First-principles data

We ran r²SCAN+rVV10 on a Si dangling bond back-bonded to three Si atoms near the HfSiO₄/Si(001) interface (0.6 Å into the Si from interface 1, the upper (001) face of Si against HfSiO4, total charge 0, reaction: Si• + H2S → Si-SH + H) (remark: one path at one site in one model; the released atom ends up bonded, not free; an end point may not be fully relaxed; not checked against measurements) and found that its FS energy referenced to the separated reactants, neutral dangling bond and gas-phase H₂S is 0.22 eV.